adsorbate-free Mo(110) surface, ordered monolayer of the thiol C6H6S (R-SH → RS* + ½ H2, R = phenyl), grafting density 4.09 molecules/nm², 2 per simulation cell; BEEF-vdW on rev-vdW-DF2 geometries (remark: not checked against measurements; a ring has leant over, and binds through its carbons); energy change per molecule on reaction of the gas with the uncoated surface (negative if energy is released) -2.14 eV
monoclinic hafnium oxide (P2_1/c), complex formed by indium substituting for hafnium and carbon substituting for oxygen, charge +3, on the O site with 3 Hf at 2.04 to 2.14 Å, atom: O with 1 C at 1.40 Å and 2 Hf at 2.13 to 2.18 Å, 1.4 Å from the defect; r²SCAN ΔSCF (remark: such values missed their lab check); O 1s XPS chemical shift vs. the equivalent site in the defect-free crystal 2.44 eV; ΔEB(O 1s) relative to the perfect-crystal O site average 2.19 eV; O 1s initial-state CLS vs. the equivalent site in defect-free bulk 2.12 eV; final-state contribution to the O 1s core-level shift relative to the same site in the perfect crystal 0.32 eV
Sb on the Si site at the coincidence interface between tetragonal MoSi2(110) and Ti-terminated TiN(111), solute replacing the most open Si atom, one per 0.71 nm², 4:9 surface-cell coincidence, 0.1° rotation, strain on TiN 0.9% and 0.6%; DFT-r2SCAN (remark: not checked against measurements; an idealized interface, with no sites tried inside the TiN); segregation energy E_seg (zero: solute substituting in bulk MoSi2, negative: bound) -0.50 eV
m-zirconia, complex formed by titanium substituting for zirconium and fluorine substituting for oxygen, charge 0, spin 1/2, on the O site with 3 Zr at a mean 2.09 Å, about C1 symmetry, nucleus: F with 1 Ti at 2.14 Å and 2 Zr at 2.18 to 2.28 Å, part of the defect, 2.14 Å from the atom with the most spin; DFT-HSE06 (remark: in a test radical the isotropic part was over 25% off the all-electron value); principal fluorine-19 hyperfine coupling closest to zero 13.3 MHz; middle-magnitude ¹⁹F HFC tensor principal component -16.6 MHz; largest-magnitude principal value of the ¹⁹F hyperfine tensor -20.7 MHz; core-electron contribution A1c to the ¹⁹F Fermi contact term -2.99 MHz
bond-breaking step that turns adsorbed CH3C(CH3)C(CH3)CH3 into adsorbed CH3C(CH2)C(CH3)CH3 plus hydrogen adatom on Al/Ru-terminated RuAl(110); harmonic transition-state theory on optB88-vdW//rev-vdW-DF2 (remark: the same calculation in rev-vdW-DF2 missed its lab check on barriers); log₁₀ of the forward rate constant kf (s⁻¹) at 200 °C 8.4; log₁₀ of the forward rate constant kf (s⁻¹) at 300 °C 9.1; log₁₀ of the forward rate constant kf (s⁻¹) at 400 °C 9.6; log₁₀(k_−1/s⁻¹), reverse step, per site with θ = 1 for each reacting adsorbate, T = 300 °C 4.1; base-10 logarithm of the reactive sticking coefficient at 300 °C -0.2
Ir(CH2CHCH2)3* → Ir(CH2CHCH2)2(CH2CHCH)* + H* on Ir(111) already carrying 7.4 × 10¹⁴ O adatoms/cm², A = 1.61 nm²; harmonic transition-state theory on rev-vdW-DF2 (remark: this method missed its lab check on clean surfaces' barriers; the barrier may be too low, as DFT didn't follow the whole path; may be too fast, as any rise to the separated fragments isn't counted); log₁₀ of the forward rate constant kf (s⁻¹) at 200 °C 5.2; log₁₀ of the forward rate constant kf (s⁻¹) at 300 °C 6.6; log₁₀ of the forward rate constant kf (s⁻¹) at 400 °C 7.6
Si2H6* + F* → SiH3SiH2* + HF* reaction on the tetragonal polymorph of MoSi2, (110) surface, Mo/Si-terminated; rev-vdW-DF2 (remark: this method missed its lab check; an adsorbate has partly split); Ea relative to separately adsorbed reactants 1.02 eV
bare GaN(10-10), ordered monolayer of the carboxylic acid C7HF5O2 (R-COOH → RCOO* + H*, R = pentafluorophenyl, H* on a surface anion), 3.04 molecules per nm², 1 per cell; rev-vdW-DF2 (remark: this kind of calculation missed its lab check; such tilts were far too large); chain tilt θt away from the perpendicular to the surface 39 degrees